{"formula": "Ga₂TeS₂", "sg": "Cc, #9", "case": "Te-on-S antisite (Te_S), site 4a at 0.03 0.41 0.11, in the growth that favours it most", "xc": "r2SCAN+rVV10 with HSE06 band edges", "E_form (E_F at midgap) [eV]": 0.09}
{"formula": "zinc selenite (ZnSeO₃)", "sg": "Pnma, #62", "case": "F at the O position (F_O), site 8d at 0.19 0.08 0.37", "xc": "r2SCAN with HSE06 band edges", "zero-phonon transition energy for electron capture by the q = +1 defect [eV]": 2.64, "lattice relaxation energy for electron capture by the +1 charge state [eV]": 1.71, "mean phonon energy of the q → q − 1 electron-capture transition with q = +1 [meV]": 44, "lower bound to the Huang-Rhys S factor for electron capture at a centre in charge state +1": 38.6, "classical barrier for nonradiative electron capture in the +1 charge state [eV]": 0.12, "PL peak position for radiative electron capture by the +1 charge state [eV]": 0.93}
{"formula": "W₇MoSe₁₆", "sg": "P-6m2, #187", "case": "Re at the W position (Re_W), site 3k at 0.83 0.17 0.5", "xc": "r2SCAN+rVV10 with HSE06 band edges", "spectral width of the emission at T = 300 K (h⁺ capture, initial q = 0) [eV]": 0.25}
{"formula": "Al2MoO6", "sg": "P42/mnm", "case": "Sm on Mo's site, in the growth that favours it most", "xc": "r2SCAN with HSE06 band edges", "remark": "further charges may be stable", "defect formation energy at the valence band maximum (q = -2) [eV]": 10.08, "defect formation energy at the valence band maximum (q = -3) [eV]": 11.17}
{"formula": "ZrMoGe", "sg": "Pnma, #62", "case": "(101)-oriented surface, outermost layer ZrGe, subsurface Zr", "xc": "DFT (r2SCAN)", "mean of the two principal surface stresses (tension positive) [N/m]": 0.7}
{"formula": "bismuth(III) telluride (Bi₂Te₃)", "sg": "C2/m, #12", "case": "vacancy on the Bi sublattice (V_Bi), site 4i at 0.02 0 0.29", "xc": "r2SCAN+rVV10 with HSE06 band edges", "E(−1/+1) - E_VBM [eV]": 0.39, "E_CBM - E(−1/+1) [eV]": 0.15, "E(−3/−1) - E_VBM [eV]": 0.44, "E_CBM - E(−3/−1) [eV]": 0.10}
{"formula": "carbon dioxide (CO₂)", "sg": "P4₂/mnm, #136", "case": "(001)-oriented surface, outermost layer CO₂, subsurface CO₂, from the bulk band edges", "xc": "r2SCAN+rVV10", "electron affinity [eV]": 1.41}
{"formula": "Ti₂Ge₃Si", "sg": "C222₁, #20", "case": "(130)-oriented surface, outermost layer Ti₂Ge₃Si, subsurface Ti₂Ge₃Si", "xc": "DFT (r2SCAN)", "shift of the outer Ge atoms toward the vacuum, relative to the slab midplane [Å]": 0.01, "shift of the outer Ti atoms toward the vacuum, relative to the slab midplane [Å]": -0.15, "shift of the outer Si atoms toward the vacuum, relative to the slab midplane [Å]": -0.16}